First-principles data

one-shot HSE06 on r²SCAN+rVV10 orbitals and geometries gives a freestanding (100)-oriented tetragonal HfO2 (P42/nmc) thin film with a thickness of 8 cation layers (H2O adsorbed on both surfaces at 5 per 37 Å² each, indexed to lattice parameters 3.6, 3.6 and 5.2 Å) (remark: not checked against measurements) a relative energy of the parent bulk polymorph, referenced to bulk monoclinic P21/c of 155.5 meV per cation.